DFT results

Formula & Symmetry & Case & Functional & Remark & Result & measured \\
\hline
trigonal GeSi$_{10}$C & P3m1 & ε$_{biax}$ = -0.75% in the (11$\bar{2}$0) plane & DFT-PBEsol & - & calculated band gap 0.00 eV & - \\
tetragonal K$_{2}$GaCl$_{5}$ (potassium gallium chloride) & I4mm & - & DFT (r2SCAN) & doubtful & hole mass (harmonic mean over directions) 2.370 m_e & - \\
trigonal CsMgBiBr$_{6}$ (cesium magnesium bismuth bromide) & P312 & - & PET-OMat-S (machine-learned potential) & - & lowest optical phonon at the zone centre (negative if imaginary) 28.99 cm⁻¹ & - \\
monoclinic ZrHf$_{2}$SeS$_{5}$ & Cm & - & vdW-DF2 & doubtful: it includes the strain energy of another functional's geometry & energy of formation -1.72 eV/atom & - \\
MoSi2-type AlAu$_{2}$ & I4/mmm & ε$_{biax}$ = +0.5% in the (001) plane & PBEsol+SOC & - & volume 16.1 Å³/atom & - \\
orthorhombic RaAlInTe$_{4}$ (radium aluminum indium telluride) & I222 & under uniaxial strain of +2.4% in the [100] direction, other dimensions fixed & hybrid DFT (HSE06) & - & lowest optical phonon at the zone centre (negative if imaginary) 26.30 cm⁻¹ & - \\
cubic intermetallic TaRuCoZn & F$\bar{4}$3m & - & hybrid DFT (HSE06) & doubtful & calculated band gap 0.24 eV & - \\
monoclinic NbO$_{2}$ (niobium oxide) & C2/m & - & DFT-PBEsol & - & bulk modulus 161 GPa & NbO2 (tetragonal, I41/a): bulk modulus = 234.55 GPa (298 K, isothermal, Hill average from single-crystal constants, ultrasonic pulse) \\
tetragonal MgNaBN$_{2}$ & I$\bar{4}$m2 & uniaxial strain ε = -1.5% along [001] & hybrid DFT (HSE06) & - & calculated band gap 3.00 eV & - \\
orthorhombic Zn$_{3}$SeTe$_{2}$ & Imm2 & - & MS-B86bl & - & mean electron mass 0.10 m_e & - \\
cubic intermetallic Sc$_{3}$Ga & Pm$\bar{3}$m & - & TPSS & - & energy of formation -0.33 eV/atom & - \\
Zr3HfSi4 & Pm & - & DFT-PBEsol & - & elastic Debye temperature 490.6 K & - \\
ZrPdNiGe & F-43m & - & r²SCAN+rVV10 & - & density of states within about 0.2 eV of the Fermi level 0.457 states/eV per atom; mean Fermi velocity 4.298 10⁵ m/s & - \\
Ge5Si3 & Pm & - & DFT (LDA) & doubtful: it includes the strain energy of another functional's geometry & energy of formation 0.03 eV/atom & - \\
Lu6TeS12 & R-3 & - & DFT-PBEsol & - & density 6.202 g/cm³; mean distance to the nearest neighbour 2.598 Å; lattice constant a 11.49 Å; lattice constant c 10.97 Å; mean distance from the Lu site to its 7 nearest neighbours 2.728 Å & - \\
tetragonal RbMg$_{4}$Sb$_{3}$ (rubidium magnesium antimonide) & P4/mmm & pressure: 4 GPa & DFT (r2SCAN) & - & lowest optical phonon at the zone centre (negative if imaginary) 65.90 cm⁻¹ & - \\
TaW5 & P-3m1 & - & DFT (LDA) & - & energy of formation -0.07 eV/atom & - \\
hexagonal Ti$_{2}$ZrC (titanium zirconium carbide) & P6$_{3}$/mmc & - & DFT (r2SCAN) & - & volume 15.6 Å³/atom & - \\
cubic intermetallic LuPd$_{4}$In & F$\bar{4}$3m & - & DFT-PBEsol & - & volume 17.2 Å³/atom & - \\
trigonal intermetallic W$_{4}$CuAl$_{3}$ & P3m1 & - & DFT (r2SCAN) & - & volume 15.2 Å³/atom & - \\
stannite SnCdCu$_{2}$Se$_{4}$ & - & - & DFT (LDA) & - & energy of formation -0.33 eV/atom & - \\
trigonal GaIn$_{5}$Se$_{3}$S$_{3}$ & P3m1 & ε$_{biax}$ = +1.5% in the (0001) plane & PET-OMAD-S+D3(BJ) (machine-learned potential) & without LO-TO splitting & top optical phonon 280 cm-1 & - \\
tetragonal BeZnTe$_{2}$ (beryllium zinc telluride) & P$\bar{4}$m2 & uniaxial strain ε = -1.6% along [110] & GLLB-SC & - & calculated smallest direct gap 2.947 eV & - \\
orthorhombic In$_{4}$PNSb$_{2}$ & Amm2 & - & DFT (LDA) & - & energy of formation 0.05 eV/atom & - \\
cubic RuPtP (ruthenium platinum phosphide) & F$\bar{4}$3m & - & HSE12 & - & calculated band gap 0.00 eV & - \\
cubic intermetallic ZrWV$_{4}$ & F$\bar{4}$3m & - & DFT (r2SCAN) & - & density of states within about 0.2 eV of the Fermi level 1.477 states/eV per atom & - \\
trigonal WTaCSe$_{2}$ & P3m1 & - & HSE06+D3(BJ) & - & calculated band gap 0.00 eV & - \\
cubic Cu$_{7}$AgP$_{4}$ (copper silver phosphide) & P$\bar{4}$3m & - & DFT-PBEsol & - & density of states within about 0.4 eV of the Fermi level 0.395 states/eV per atom; highest zone-centre vibration of the computed cell 367.0 cm⁻¹; energy of mixing from Cu2P and Ag2P in the Fm-3m structure 29.97 meV/atom & - \\
rhombohedral ScInS$_{2}$ (scandium indium sulfide) & R$\bar{3}$m & - & DFT-PBEsol & - & calculated smallest direct gap 1.112 eV & - \\
hexagonal Zn$_{4}$InGaO$_{7}$ (zinc indium gallium oxide) & P6$_{3}$/mmc & under uniaxial strain of +3% in the [1$\bar{1}$00] direction, other dimensions fixed & hybrid DFT (HSE06) & - & calculated band gap 2.66 eV & Zn4InGaO7 (amorphous): optical gap = 2.85 eV (298 K, nominal target composition, film Zn content differs, Tauc plot) \\
cubic ordered Mo$_{0.5}$W$_{0.5}$V$_{2}$ & F$\bar{4}$3m & - & OFR2 & - & volume 14.0 Å³/atom & - \\
orthorhombic intermetallic RhPt$_{2}$Zn & Cmmm & ε$_{biax}$ = -4.5% in the (001) plane & DFT (r2SCAN) & without LO-TO splitting & top optical phonon 256 cm-1 & - \\